r2SCAN+rVV10 run on CaCr2Cl6 in P-1 finished: mass density = 2.72 g/cc, E_coh = 3.83 eV per atom
r2SCAN+rVV10 run on orthorhombic Ba1 P2 in C2221, No. 20 finished: mass density = 3.73 g/cc, energy above the convex hull of competing phases = 59 meV/atom, E_coh = 4.06 eV per atom
PBE run on Al2SiO2N2 in P21/m finished: mass density = 2.97 g/cc, energy above the convex hull of competing phases = 45 meV/atom, E_coh = 6.02 eV per atom [observed: Al2SiO2N2 (β, P63/m): density = 3.045 g/cm³ (calculated from lattice parameters)]
r2SCAN+rVV10 run on Y2NF2 in P-3m1 finished: mass density = 5.51 g/cc, energy above the convex hull of competing phases = 97 meV/atom, E_coh = 6.19 eV per atom, DOS at EF = 0.24 per eV per atom